* bare amorphous InGaZnO4, etch step Cl2(g) → Cl (on 1 O) + Cl (on 1 Zn) (Cl2 breaking its Cl-Cl bond), 1.16 nm² cell: RPBE//r²SCAN+rVV10 (remark: not checked against measurements; one patch of a glass that a learned potential made; the molecule's bond ends only stretched, and its full parting wasn't followed) reaction energy (from the separated reactants to the product) -0.36 eV
* reaction AlH2(MeCp)* → AlH(MeCp)* + H* on Al-terminated D023-ZrAl3(110): r²SCAN+rVV10//rev-vdW-DF2 (remark: this method puts whole depositions too far uphill) reaction energy (each species adsorbed separately) 0.25 eV
* the reaction SiClOCH3* → CH3O* + SiCl* on Si-terminated HfSi(210) (axes b < c < a): optB88-vdW//rev-vdW-DF2 (remark: not checked against measurements) reaction energy (each species adsorbed separately) -0.05 eV
* 4H-SiC(0001):H (1 H per top Si), etch step (*C)2SiF2 + HF(g) + H2O(g) → (*C)SiF3 + *CH + H2O(g) (HF breaking the Si-C back bond, with H2O as the proton's relay; once the site has reacted with 1 HF), cell area 0.98 nm²: HSE06-D3(BJ)//r²SCAN+rVV10 (remark: not checked against measurements; on the hexagonally stacked one of this polytype's two terraces) reaction energy (from the separated reactants to the separated products, at the best site found) -0.77 eV
* RuH(PF₃)₂* → Ru(PF₃)₂* + H* on Al/Ru-terminated RuAl(110): optB88-vdW//rev-vdW-DF2 (remark: this method puts whole depositions too far uphill; a pose with a barely broken bond is lower) reaction energy (each species adsorbed separately) -0.30 eV
* reaction Ti(N(CH3)2)3(Cp)* → Ti(cyclo[CCHCHCHCH])(N(CH3)2)3* + H* on Si/Ti-terminated C54-TiSi2(131) (axes a < b < c): RPBE//rev-vdW-DF2 (remark: this method puts whole depositions too far uphill; an adsorbate's ring lies on the surface, and has nearly left its metal) reaction energy (each species adsorbed separately) -0.16 eV
* a-Si₄O₅N₂, reaction Si-N + HBr → Si-Br + H-N of one molecule with one Si-N bond, lowest-lying among such bonds considered: r²SCAN on r²SCAN+rVV10 geometries (remark: the same calculation in r2SCAN+rVV10 missed its lab check on reaction energies; a learned potential made the glass) reaction energy (from the free gas and the empty glass, negative if favourable) -1.24 eV
* Cl-terminated Si(100)-(2×1) (one Cl per dimer atom), etch step (*Si)2SnCl2 + Cl2(g) → (*Si)SnCl3 + *SiCl (Cl2 breaking the Sn-Si back bond; once the site has reacted with 1 Cl2; Sn in place of the reacting Si atom), cell area 1.18 nm²: RPBE//r²SCAN+rVV10 (remark: not checked against measurements; includes the strain of a crowded layer; other bonds change too) reaction energy (from the separated reactants to the product) -1.75 eV